With HSE06, we obtain for AlCuSSe (No. 1) (P1 order with 58% unlike pairs) a density of 4.140 g/cm³, a mean distance to the nearest neighbour of 2.313 Å, a lattice constant a of 6.623 Å, a lattice constant b of 6.625 Å and a lattice constant c of 7.763 Å.
Calculations on the lanthanum silver silicide La<sub>2</sub>AgSi (No. 225) with HSE06 (remark: doubtful: differences from other cells or methods may come from unequal k-meshes, smearings or other settings) yield a shear modulus (Hill average) of 25.95 GPa, a Young's modulus (Hill average) of 68.22 GPa, an elastic constant C11 of 90.35 GPa, an elastic constant C12 of 46.83 GPa and an elastic constant C44 of 29.19 GPa.
Calculations on WTiMo2S8 (Imm2, No. 44) (+2.4% uniaxial strain along [001]) with r2SCAN+D3(BJ) yield a lattice constant a of 3.177 Å, a lattice constant b of 24.29 Å, a lattice constant c of 5.714 Å, a density of 5.123 g/cm³, a mean distance to the nearest neighbour of 2.401 Å and a shortest distance from Mo to its first shell of neighbours of 2.405 Å.
With r2SCAN, we obtain for BaTi2O5 (Pnma) (+1.5% biaxial strain in the (100) plane, other dimensions held) an electron effective mass of 2.25 electron masses.
Calculations on the nickel ruthenium fluoride NiRuF<sub>6</sub> (No. 149) (-2% uniaxial strain along [1-100]) with AM05 yield a theoretical band gap of 0.00 eV.
With r2SCAN, we obtain for the lutetium scandium silicide LuScSi (No. 139) (-1% biaxial strain in the (001) plane) a lattice constant a of 4.118 Å, a lattice constant c of 15.14 Å, a density of 6.414 g/cm³, a mean distance to the nearest neighbour of 2.874 Å, a shortest distance from Sc to its first shell of neighbours of 2.863 Å and a longest distance from Sc to its first shell of neighbours of 2.912 Å.
With MGGAC, we obtain for BiAsS<sub>3</sub> (No. 160) a theoretical band gap of 1.25 eV.
Calculations on the vanadium sulfide VS<sub>3</sub> (No. 63) with r2SCAN+D3(BJ) (remark: not the ground state; doubtful: a missing or small moment may come from starting with too little spin, or none) yield a volume of 17.2 Å³ per atom.
With PBEsol, we obtain for a sheet of CdF2 an ionization energy of 8.69 eV.
Calculations on triclinic copper tungstate (+1% uniaxial strain along [001]) with PET-OMAD-S (machine-learned potential) yield an energy relative to the unstrained cell of 0.270 meV/atom and a uniaxial stress, positive in tension of 0.746 GPa.
With r2SCAN, we obtain for the cadmium mercury zinc sulfide Cd<sub>3</sub>Hg<sub>2</sub>Zn<sub>3</sub>S<sub>8</sub> (No. 156) (-0.5% uniaxial strain along [0001]) a theoretical band gap of 1.00 eV.
Calculations on the rhodium manganese selenide RhMnSe<sub>4</sub> (No. 12) with SOGGA yield a density of states within about 0.2 eV of the Fermi level of 0.481 states/eV per atom, a spin polarisation near the Fermi level of 4.33 % and a largest spin moment on one atom of 2.919 μB.
With r2SCAN, we obtain for In<sub>2</sub>Ba<sub>2</sub>P<sub>2</sub>O (No. 139) a density of states within about 0.2 eV of the Fermi level of 0.487 states/eV per atom.
With AM05, we obtain for the potassium yttrium bismuth sulfide K<sub>2</sub>YBiS<sub>4</sub> (No. 10) a formation energy of -1.40 eV per atom.
Calculations on PbMn2F6 (P-31m) (on the lattice of PbCo2F6) with r2SCAN yield a largest spin moment on one atom of 4.589 μB.
Calculations on MgLa2SiO6 (R-3) (-2.4% biaxial strain in the (0001) plane) with SCAN yield a hole mass (harmonic mean over directions) of 1.753 m_e.
With HSE12, we obtain for intermetallic WCo<sub>2</sub>Zn (No. 123) a density of states within about 0.2 eV of the Fermi level of 0.404 states/eV per atom, a mean Fermi velocity of 7.050 10⁵ m/s, a shear modulus (Hill average) of 127.3 GPa, a Young's modulus (Hill average) of 323.0 GPa, an elastic constant C11 of 442.4 GPa and an elastic constant C12 of 122.6 GPa.
With PBE+U, we obtain for Cr<sub>2</sub>BaAs<sub>2</sub>O<sub>8</sub> (No. 1) a largest spin moment on one atom of 3.740 μB.
With HSE06, we obtain for intermetallic CoPt<sub>6</sub>Ni (No. 123) a magnetic moment of 0.52 μB per atom.
With PET-MAD-S 1.6 (machine-learned potential), we obtain for the francium lithium mercury sulfide FrLiHgS<sub>2</sub> (No. 119) a shear modulus (Hill average) of 17.41 GPa, a Young's modulus (Hill average) of 43.10 GPa, an elastic constant C11 of 57.95 GPa, an elastic constant C12 of 9.03 GPa, an elastic constant C13 of 15.49 GPa and an elastic constant C33 of 50.55 GPa.
With LDA, we obtain for Co<sub>3</sub>Ge<sub>2</sub>S<sub>2</sub> (No. 166) a density of states within about 0.2 eV of the Fermi level of 0.635 states/eV per atom, a spin polarisation near the Fermi level of 10.86 % and a largest spin moment on one atom of 0.127 μB.
With HSE06, we obtain for the chromium boride Cr<sub>5</sub>B<sub>3</sub> (No. 140) (+1.5% biaxial strain in the (001) plane, other dimensions held) a theoretical band gap of 0.00 eV. In the lab, unstrained Cr5B3 (I4/mcm) shows a band gap of 0 eV (metallic, no gap).
With MACE-MPA-0+D3(BJ) (machine-learned potential), we obtain for SiIBr2 (C2/m) a volume of 37.2 Å³ per atom.
Calculations on the scandium zirconium titanium oxide Sc<sub>6</sub>ZrTiO<sub>2</sub> (No. 8) (on the lattice of Sc6HfZrO2) with WC yield a density of states within about 0.2 eV of the Fermi level of 1.228 states/eV per atom.
With GAM, we obtain for BiSnAg<sub>8</sub>Ba<sub>4</sub>As<sub>6</sub> (No. 121) a theoretical band gap of 0.00 eV.
Calculations on Cu<sub>3</sub>POSe<sub>3</sub> (No. 8) with HSE06 (remark: doubtful: it includes the strain energy of another functional's geometry) yield a formation energy of -0.49 eV per atom.
With r2SCAN+D3(BJ)-ATM, we obtain for C<sub>6</sub>H<sub>2</sub>Br<sub>2</sub>N<sub>2</sub>O (No. 19) (at 2 GPa) a theoretical smallest direct gap of 1.989 eV.
With vdW-DF, we obtain for chalcopyrite ZnGeAs2 (I-42d) (+1.6% uniaxial strain along [100]) (remark: doubtful: the gap is so narrow that the bands may be crossed or inverted) a theoretical smallest direct gap of 0.104 eV. Experiment gives unstrained ZnGeAs2 (I-42d) a band gap of 1.15 eV.
Calculations on Cr<sub>2</sub>Sc<sub>2</sub>Sr<sub>3</sub>As<sub>2</sub>O<sub>5</sub> (No. 139) (on the lattice of Ba3Sc2Cr2As2O5) with PBEsol yield a mean distance to the nearest neighbour of 2.320 Å and a mean distance from the Sr site to its first shell of neighbours of 2.847 Å.
Calculations on intermetallic Sc<sub>2</sub>CrCo<sub>9</sub> (No. 123) with PBEsol (remark: doubtful) yield a density of 8.062 g/cm³, a mean distance to the nearest neighbour of 2.466 Å, a lattice constant a of 3.584 Å, a lattice constant c of 10.78 Å and a mean distance from the Co site to its 12 nearest neighbours of 2.538 Å.
Calculations on SbS<sub>2</sub> (No. 12) with r2SCAN+D3(BJ) yield a formation energy of -0.33 eV per atom.
Calculations on B<sub>6</sub>PBi<sub>3</sub>Sb<sub>2</sub> (No. 156) with r2SCAN yield a formation energy of 0.53 eV per atom.